crystal & symmetry & system & measured & functional & remark & result \\
\hline
Zn2Si & P-3m1 & - & - & GGA-PBEsol & doubtful & ρλ along the c-axis 5.583 10⁻¹⁶ Ω m² \\
CoNiTa4 & I422 & - & - & SevenNet-l3i5 (machine-learned potential) & - & lowest ω_opt(Γ) (< 0 if imaginary) 76.46 cm^-1 \\
CdHfN2 & R-3m & +1.6% biaxial strain in the (0001) plane, other dimensions held & - & r²SCAN & without LO-TO splitting & top zone-centre optical mode 590 cm^-1 \\
WRuO5 & Amm2 & - & - & HISS & - & calculated band gap 0.00 eV \\
ordered Ge0.1Si0.9 & R3m & - & - & GFN1-xTB (tight binding) & - & arithmetic mean of the Voigt and Reuss shear moduli 44.86 GPa; Young's modulus (Voigt–Reuss–Hill average) 114.1 GPa; elastic stiffness coefficient c11 149.8 GPa; elastic stiffness coefficient c12 53.98 GPa; elastic stiffness coefficient c13 45.65 GPa; elastic stiffness coefficient c33 157.6 GPa \\
HfGe5N8 & F-43m & - & - & DFT-LDA & doubtful: it includes the strain energy of another functional's geometry & formation energy -0.65 eV/atom \\
GaAuMg & F-43m & - & - & SCAN & - & calculated band gap 0.00 eV \\
CdZn2S2Se & I-4m2 & at 2 GPa & - & MS0 & - & calculated band gap 1.90 eV \\
Al5Ga3As4P4 & R3m & - & - & HSE & - & calculated minimum direct energy gap 2.049 eV \\
Fe2TaZr & P4/mmm & - & - & GGA-PBEsol & - & magnetic moment 0.25 Bohr magnetons per atom \\
PbPtF6 & R-3 & - & - & GGA-PBEsol & - & Debye characteristic temperature from elastic data 152.2 K \\
CdSrOSe & P63mc & - & - & MS1 & - & calculated minimum direct energy gap 1.891 eV \\
Pt3Si & Pm-3m & - & Pt3Si (phase not stated): formation enthalpy -211 kJ/mol, or -0.546 eV/atom (298 K) & MACE-MPA-0 (machine-learned potential) & - & formation energy -0.34 eV/atom \\
BaSrPdGa & R3m & - & - & vdW-DF & doubtful: it relaxed to a cell whose proportions differ from the given one's by over 8% & near-Fermi-level density of states (DOS, window half-width ≈ 0.2 eV) 0.922 states/eV per atom; ⟨v_F⟩ 3.375 10⁵ m/s \\
AgFr2AsCl6 & Fm-3m & +2.4% (001) biaxial strain & - & GGA-PBEsol & - & lowest ω_opt(Γ) (< 0 if imaginary) 36.29 cm^-1; relative permittivity ε_r (electronic contribution, averaged over directions) 5.196; directionally averaged long-wavelength refractive index 2.280; Δn (n_e − n_o) 0.102 \\
NiSrSi & P4/nmm & -0.5% (001) biaxial strain & - & r²SCAN & - & calculated band gap 0.00 eV \\